Crystal	Space group	Case	Theory	Remark	Result
InFe₂La₂	P4/mbm	In-site Sn (Sn_{In}), 1 out of 6	PBEsol+DMFT	-	max. long-lived d moment (PM state) 1.961 Bohr magnetons; max. d-shell μ_inst 2.431 Bohr magnetons
CuHfP2	P4/nmm	Zn substituting for Cu, 1 in 8	DFT (PBEsol)	-	substitution energy E_sub 0.83 eV
Ni₂YbP₂ (100)	I4/mmm	7.7 Å thick	hybrid DFT (HSE06)	-	D(E) averaged from about 0.2 eV below to about 0.2 eV above E_F 0.365 states/eV per atom
PdSn4	P4/nbm	(100) surface, 12.9 Å film	HISS	-	theoretical energy band gap 0.00 eV
AuCuSi	F-43m	(110) surface, 4.0 Å film	hybrid DFT (HSE06)	doubtful: it includes the strain energy of another functional's geometry	γ_surf 0.84 J/m^2
ZnMg₂Cd₃Se₅Te	Cm	-	DFT (PBEsol)	-	volume per atom 27.5 Å³ per atom
ZnPdY	P31m	Zn-site Ga (Ga_{Zn}), 1 out of 9	DFT (r2SCAN)	-	lattice parameter along the a axis 7.275 Å; cell length c 3.832 Å; average bond length at the dopant site (4 nearest neighbors) 2.694 Å; relative change in mean atomic volume 0.018 %
TaNb3Co8Al4	Pm-3m	-	MACE-MPA-0 (machine-learned potential)	-	bulk elastic modulus 217 GPa
Sn₄PSe₃ (100)	I4/mmm	14.5 Å thick	DFT (r2SCAN)	-	γ_surf 0.23 J/m^2
CaSr₃S₄ (110)	P4/mmm	11.8 Å thick	MACE-MPA-0 (machine-learned potential)	-	γ_surf 0.39 J/m^2
Ti₃TaSr₄O₁₂	Im3̄m	neutral missing Sr atom (V_{Sr}), supercell of 40 atoms	DFT (r2SCAN)	-	D(E) averaged from about 0.4 eV below to about 0.4 eV above E_F 0.000 states/eV per atom
HfSnPt2S8	P1	neutral S interstitial, 24-atom cell	r2SCAN+D3(BJ)	-	maximum host-atom displacement 1.068 Å
BiScSr₂O₆ (112̄0)	R3̄	5.8 Å thick	HSEsol	-	theoretical minimum vertical band gap 3.062 eV
CuNi	-	(001)-oriented film, t ≈ 12 Å, outermost Cu atoms replaced with Ru	hybrid DFT (HSE06)	-	D(E) averaged from about 0.2 eV below to about 0.2 eV above E_F 0.305 states/eV per atom; spin polarization near the Fermi level -24.32 %; largest on-site spin moment 2.151 Bohr magnetons
Pt₂HfMgSb₂ (110)	I4̄2d	11.1 Å thick	DFT (PBEsol)	-	γ_surf 1.39 J/m^2
PdPt₂RuLa₆	R3	-	optB88-vdW	-	D(E) averaged from about 0.4 eV below to about 0.4 eV above E_F 0.804 states/eV per atom